First-principles data

Crystal  Symmetry  System  Functional  Remark  Result
Si–N bond-breaking reaction between H3PO4 and Si(NH2)2F-NHSiH3 (silicon nitride in the cluster approximation) under aqueous conditions  -  no further explicit waters, etchant at 1 mol/L, associative path  r2SCAN-D4/SMD//B3LYP-D4  this method missed its lab check  free energy of the pre-reaction complex with respect to the isolated reactants at 25 °C -13.2 kJ mol⁻¹; ΔG_TS1 relative to the sum of the isolated reactants (Si–O bond making, T = 25 °C) -4.4 kJ mol⁻¹; free energy of intermediate 1 (adduct) at 25 °C with respect to the separated reactants -52.3 kJ mol⁻¹; relative free energy of the second transition structure (H transfer) at 25 °C, with the sum of the isolated reactants set to zero -42.8 kJ mol⁻¹; Gibbs free energy of the second intermediate (adduct) relative to the separated reactants at 25 °C -58.0 kJ mol⁻¹; G_rel of the 3rd TS (Si-N bond-breaking step, T = 25 °C, zero at isolated reactants) -24.8 kJ mol⁻¹
monoclinic ZrO2  #14  Ca_Zr, net spin 0 μB at charge 0 and 1 μB at charge -1  hybrid DFT (HSE06)  one charge is never the lowest (negative U); one vibration describes it poorly; such values missed their lab check  effective phonon energy ħΩ in charge state 0, along the 0/-1 configuration coordinate 66 meV; SHR in charge state -1, from the geometry of charge state 0 99; effective phonon energy ħΩ in charge state -1, along the 0/-1 configuration coordinate 36 meV
Si3Ge (P-4m2) with As on 4.17% of the Si sites (1.5×10²¹ cm⁻³)  -  ordered alloy, periodic array of neutral dopants, site beside 2 Si and 2 Ge, at the undoped r2SCAN lattice, site symmetry mm2, no spin-orbit coupling  DFT (r2SCAN)  not checked against measurements; another form is close in energy, and other methods may prefer it  dopant-induced VB edge shift (host-core reference) -0.099 eV; band-unfolding weight of the VBM state 98 %; As character of the VBM 3.2 %; dopant-induced CB edge shift (host-core reference) -0.065 eV; spectral weight PKm(k) of the conduction band edge state 98 %; As contribution to the conduction band minimum 2.8 %
breakup of surface-bound CH3N into surface-bound CH3 and N fragments on (100)-oriented, N/Ti-terminated TiN  -  -  r2SCAN+rVV10//rev-vdW-DF2  the same calculation in rev-vdW-DF2 missed its lab check  activation barrier relative to the adsorbed reactant 2.81 eV
the gas-phase ion-pair formation e⁻ + Se(NMe2)2 → Se(NMe2)⁺ + NMe2⁻ + e⁻  -  -  PBE0-D3(BJ)//ωB97X-D3(BJ)  not checked against measurements  thermochemical threshold at 0 K 9.10 eV
bare Ir(111)  -  ordered monolayer of the thiol C12H26S (R-SH → RS* + ½ H2, R = dodecyl), 5.24 molecules per nm², 1 per cell  rev-vdW-DF2  this kind of calculation missed its lab check; such tilts were far too large  tail-group tilt (from surface normal) 3 degrees
acac adsorbed on Co/Si-terminated CoSi(100)  -  acac: acetylacetonate  rev-vdW-DF2  -  d(O_ads–Si_surf), shortest 1.71 Å; d(C_ads–Co_surf), shortest 2.10 Å; r_max(C–C), adsorbate-internal bonds 1.51 Å; longest carbon-oxygen bond length in the adsorbate 1.41 Å
bond scission in CNH2* to give NH2* and a carbon adatom on the Si-terminated IrSi(011) facet (axes ordered b < a < c)  -  -  r2SCAN+rVV10//rev-vdW-DF2  not checked against measurements  reaction energy for separately adsorbed reactants and products 0.28 eV
regular Al-O bond near the interface of Al2O3 on As-terminated In0.5Ga0.5As(001)  -  1.0 Å into the amorphous Al2O3 from interface 1, the upper As-terminated (001) face of In0.5Ga0.5As against Al2O3, total charge 0, reaction: Al-O + H2O → Al-OH + H-O  DFT (r2SCAN)  one path at one site in one model; the bonds that change differ from those named; the reactants have a lower arrangement; not checked against measurements  energy of the initial state with respect to the neutral site plus free H2O 0.32 eV
N-doped amorphous Ga-Zn-O (one N_O, Ga:Zn = 5:1)  -  at an O site originally bonded to Ga at 1.83 Å, Ga at 1.86 Å, Ga at 1.93 Å, Fermi level at the conduction band minimum, against ½N2 and ½O2  hybrid DFT (HSE06)  a learned potential made the glass; not checked against measurements, and a related check on crystals missed; one site in one model; includes a lasting rearrangement of the glass  formation energy in charge state -1 2.97 eV
SiF2 adsorbed on the (111) facet of CoSi2 with Si as the terminating layer  -  -  RPBE//rev-vdW-DF2  the same calculation in rev-vdW-DF2 missed its lab check on binding energies  ΔG_ads (harmonic approximation, 200 °C, 10 Pa) -0.29 eV; ΔG_ads (harmonic approximation, 300 °C, 10 Pa) -0.04 eV; ΔG_ads (harmonic approximation, 400 °C, 10 Pa) 0.21 eV
the reaction W((CH3)3CN)2(N(CH3)2)2* → W(CH3C(CH2)(CH3)N)((CH3)3CN)(N(CH3)2)2* + H* on Si-terminated tetragonal WSi2(112)  -  -  harmonic transition-state theory on rev-vdW-DF2  this method missed its lab check on barriers  log10(k1/s⁻¹), forward step, T = 200 °C -3.1; log10(k1/s⁻¹), forward step, T = 300 °C -0.4; log10(k1/s⁻¹), forward step, T = 400 °C 1.6; log₁₀(k_−1/s⁻¹), reverse step, per site with θ = 1 for each reacting adsorbate, T = 300 °C -8.5; log10 of the fraction of gas-phase collisions with the surface that lead to reaction at 300 °C -0.5
amorphous Ga-Zn oxide (Ga:Zn = 1:1)  -  O atom (bonded to 3 Ga at 1.86 to 1.89 Å), defect-free, quenched sample 1  r2SCAN with semicore states  such values missed their lab check; a learned potential made the glass  ¹⁷O quadrupole coupling C_Q (eQV_zz/h) 5.42 MHz
Sc solute at the (10-11)[1-210] STGB in hcp Ru  -  1.52 solute atoms per nm²  RPBE  the same calculation in r2SCAN missed its lab check  impurity segregation energy at its preferred segregation site, relative to its preferred site in bulk ruthenium (negative if bound) -0.46 eV
β-Si3N4(0001) with 6.0 NH2 and 6.0 NH per nm²  -  band of the rock of CH3 bonded to N (mixed with the antisymmetric N-C stretch of CH3 bonded to N; the 2nd highest in wavenumber of 4 such; 3 modes per cell) at the reacting site after the step N-H* + HfCp(NMe2)3 → N-Hf(C5H5)(NMe2)2* + HNMe2, 1.5 nm² cell  DFT (PBEsol)  not checked against measurements; the product may have lower forms; rough, from few k-points  IIR per cell (in-plane, x + y) 57 km/mol
acidic Si-O hydrolysis of Si(OH)3-OZr(OH)3 (Zr silicate cluster) with H3O⁺(aq)  -  3 further explicit waters, etchant at 1 mol/L, associative path  r2SCAN-D4/SMD//B3LYP-D4  this method missed its lab check; in ωB97M-V/SMD it lies below a neighboring minimum, so is no barrier from that side; includes the metal's uptake of water; the metal may hold too few waters; forms with a further bridge, which can be much lower, were left out  relative free energy of the second transition structure (H transfer) at 25 °C, with the sum of the isolated reactants set to zero 4.4 kJ mol⁻¹
gaseous HfF4(OMe2)  -  name: (dimethyl ether)tetrafluorohafnium  ωB97M-V//ωB97X-D3(BJ)  -  ΔE for relaxation of the cation from the neutral geometry to a weakly bound fragment complex -1.22 eV
wet-etch step in which aqueous OH⁻ breaks the Si-O bond of the SiO2 cluster model Si(OH)3-OSi(OH)3  -  1 further explicit water, etchant at 1 mol/L, associative path  PBE0-D3(BJ)/SMD//B3LYP-D4  this method missed its lab check; with so few waters the separated reactants lie too high, so the etchant seems too reactive  free energy of the pre-reaction complex with respect to the isolated reactants at 25 °C -57.9 kJ mol⁻¹; ΔG_TS1 relative to the sum of the isolated reactants (Si–O bond making, T = 25 °C) 0.6 kJ mol⁻¹; Gibbs free energy change for forming the intermediate adduct from the separated reactants at 25 °C -29.9 kJ mol⁻¹; G_rel(TS2) at 25 °C (Si–O bond rupture, isolated reactants = 0) -9.3 kJ mol⁻¹; ΔGPC relative to isolated reactants (T = 25 °C) -44.6 kJ mol⁻¹
amorphous In-Ga-Zn oxide (In:Ga:Zn = 1:3:2)  -  H atom (neighbours Ga at 1.70 Å (which has 4 O), Zn at 1.85 Å (4 O); nearest O at 2.45 and 2.52 Å) at an O vacancy holding one H (charge -1; as H on metal; the missing O was bonded to 3 Ga and 1 Zn; nearest metals Ga at 2.0 Å, Ga at 2.2 Å, Ga at 2.4 Å, Zn at 2.4 Å and Ga at 3.0 Å)  LAK on r2SCAN geometries  such values missed their lab check, which had only other elements; a learned potential made the glass; it may ionize in a larger cell; metals trap two of the electrons, and in HSE06 such forms are almost never as stable as charge +1; includes a lasting rearrangement of the glass  ²H QCC (C_Q) 0.041 MHz; quadrupolar asymmetry 0.81
wurtzite Al0.75Sc0.25N with Mg on 6.25% of the cation sites and compensating vacancies on 2.08% of the N sites  -  stress-free, one quasi-random Al33Sc12Mg3N47 cell  r2SCAN+rVV10  -  ρ 3.281 g cm⁻³; effective polar-mode frequency perpendicular to the c-axis 610 cm⁻¹; effective IR-active phonon frequency for E ∥ c 484 cm⁻¹
TiSi2  #70  neutral Va_Si, rich limits set by the pure elements or spontaneous vacancies, ignoring other compounds  DFT (r2SCAN)  not checked against measurements  defect formation energy (Ti-rich) 1.67 eV; defect formation energy (Si-rich) 2.46 eV
bare α-Al2O3(0001)  -  O atom (in C3H9OSi; bonded to C and Si, and to Al of the surface) of reacted SiMe3(OMe) (split into C3H9OSi (on Al and O) and CH3 (on Al)), coverage 0.73 per nm²  PBEsol ΔSCF on r2SCAN+rVV10 geometries  not checked against measurements; other products may be lower  core-level O 1s binding-energy shift (relative to O bonded to C and Si in gaseous SiMe3(OMe)) 0.98 eV
Be–S pair (neutral atoms, isolated)  -  lowest electronic state found, relative to the separate atoms  scalar-relativistic ωB97M-V  not checked against measurements  pair potential V(r) at r = 0.7 Å 73.96 eV; pair potential V(r) at r = 0.8 Å 49.24 eV; pair potential V(r) at r = 0.9 Å 33.08 eV; pair potential V(r) at r = 1 Å 21.14 eV; pair potential V(r) at r = 1.1 Å 12.21 eV; pair potential V(r) at r = 1.2 Å 5.923 eV
3C polytype of SiC (F-43m) with arsenic substituting for 6.25% of the carbon at a dopant density of 3.0×10²¹ cm⁻³  -  periodic array of neutral dopants, at the undoped r2SCAN lattice, no spin-orbit coupling  HSE06 on r2SCAN geometries  this method missed its lab check  calculated ΔEg (undoped host, same electron density, jellium background) -0.108 eV; optical mass m_opt with the donors replaced by host atoms and jellium at the same free-electron count 0.392 m_0; intraband plasma frequency of the pure host at equal electron doping with a homogeneous neutralizing background 3.26 eV
gas-phase reaction (CH3)2NNH2 → CH3NNH2 + CH3  -  -  RPBE//PBE0-D3(BJ)  not checked against measurements  reaction enthalpy at 298 K 216.8 kJ mol⁻¹
amorphous InGaZnO4  -  O atom (bonded to 1 In and 2 Ga; 3.89 Å from the defect) at interstitial H (charge -1; as a hydroxyl; nearest metals Zn at 2.3 Å, Ga at 2.3 Å, Ga at 2.5 Å, Ga at 2.6 Å and Zn at 2.9 Å)  DFT (r2SCAN)  not checked against measurements; a learned potential made the glass; it may ionize in a larger cell; metals trap two of the electrons, and in HSE06 such forms are almost never as stable as charge +1; without the cell's charged background, about 0.2 eV higher per unit of positive charge; with the core hole its sign may differ  initial-state ΔBE(O 1s) vs. the O mean in the defect-free film 0.14 eV; O 1s BE shift (initial state only, same atom, defective minus pristine) -0.04 eV
product complex of the gas-phase ligand exchange Al(CH3)2Cl + AlCl3 → Al(CH3)Cl2 + Al(CH3)Cl2  -  singlet  ωB97X-D3(BJ)  -  aluminum–carbon distance for the bond that the reaction cleaves 4.24 Å; Mayer bond order for the aluminum–carbon bond that undergoes cleavage in the reaction 0.00; aluminum–chlorine distance for the bond that the reaction cleaves 2.28 Å; Mayer bond order for the aluminum–chlorine bond that undergoes cleavage in the reaction 0.66; r(Al–Cl) for the bond made in the reaction 2.28 Å; Mayer bond order for the aluminum–chlorine bond established in the course of the reaction 0.67
InGaZnO4 (R3m) with Ge on 11.1% of the In sites (1.4×10²¹ cm⁻³)  -  crystal with Ga and Zn in separate layers, periodic array of neutral dopants, at the undoped r2SCAN lattice, no spin-orbit coupling  TASK on r2SCAN geometries  not checked against measurements  impurity scattering potential for electrons (rms matrix element times cell volume) at q = 0.73 Å⁻¹ and 1.51 eV from the conduction band edge 22 eV Å³
gas-phase dissociation HfCl3(OEt) → HfCl3 + OEt  -  -  r2SCAN-D4//ωB97X-D3(BJ)  not checked against measurements; a structure keeps a stray imaginary mode  bond dissociation energy at 0 K 5.18 eV
cuprite Cu2O  -  Co_i  DFT (r2SCAN)  a lower state may be missing  N_unpaired (q = +1) 2; on-site magnetic moment of Co in the +1 charge state, integrated over the PAW sphere 1.72 μ_B
TaAs  #109  unsupported nanowire of diameter 0.8 nm with its axis along [110], made, 14 atoms per repeat, as Ta7As7  DFT (r2SCAN)  not checked against measurements; partly reconstructed from the ideal cut  excess energy with respect to bulk at 0 K 0.621 eV atom⁻¹; (E − E_bulk)/A at 0 K (A the nominal surface area) 1.14 J/m2
[In(SO3)(H2O)5]⁺(aq)  -  pentagonal bipyramidal, singlet, ligand bound by 2 O; ligand, in any protonation state: sulfite  B3LYP-D4/C-PCM with no outer waters  -  length of the O–H bond to the most positive H atom 0.973 Å; zero-point energy 355.1 kJ mol⁻¹; indium coordination number (CN) 7